According to AM05, CaY2HfAs4 (space group No. 10) has an average DOS within approximately ±0.4 eV of the Fermi level of 0.171 states/eV per atom. According to r²SCAN, Ba2HfMoO6 (space group No. 225) has an average DOS within approximately ±0.4 eV of the Fermi level of 0.280 states/eV per atom, a spin polarisation of the electronic states near the Fermi level of 99.30 % and a largest local magnetic moment (spin contribution) of 1.236 Bohr magnetons. At the vdW-DF level, the point defect Zn_Co in CsCo2Se2 (space group No. 139) (with 10% zinc) shows an average DOS within approximately ±0.4 eV of the Fermi level of 0.781 states/eV per atom, a spin polarisation of the electronic states near the Fermi level of -52.36 %, a total magnetization of the cell of 20.6 Bohr magnetons and a largest local magnetic moment (spin contribution) of 1.983 Bohr magnetons. At the HSE03 level, the neutral point defect V_Pt (next to 1 Pt and 4 Sb) in BaPt2Sb2 (space group No. 12) (supercell of 40 atoms) shows an average DOS within approximately ±0.4 eV of the Fermi level of 0.431 states/eV per atom. At the LDA level, TaRuCoPt (space group No. 47) shows an average DOS within approximately ±0.4 eV of the Fermi level of 0.798 states/eV per atom. According to r²SCAN, AuBe5-type HfNi5 has an average DOS within approximately ±0.4 eV of the Fermi level of 0.908 states/eV per atom, a spin polarisation of the electronic states near the Fermi level of -43.98 %, a shear modulus (VRH average) of 101.7 GPa, an isotropic Young's modulus in the Voigt–Reuss–Hill (VRH) scheme of 261.7 GPa, a single-crystal elastic constant C11 of 325.1 GPa and a single-crystal elastic constant C12 of 144.3 GPa. According to MS-B86bl, the neutral point defect V_Ba in Ba2ZrRuO6 (space group No. 225) (supercell of 30 atoms) has an average DOS within approximately ±0.4 eV of the Fermi level of 0.162 states/eV per atom, a spin polarisation of the electronic states near the Fermi level of -83.42 %, a total magnetization of the cell of 8 Bohr magnetons and a largest local magnetic moment (spin contribution) of 1.788 Bohr magnetons. At the r²SCAN level, Hf8C5N3 (space group R-3m) shows an average DOS within approximately ±0.4 eV of the Fermi level of 0.191 states/eV per atom.